Calculated properties

At the r2SCAN meta-GGA level, LaAu2ZnAl in F222 shows a Debye temperature derived from elastic moduli of 158.2 K.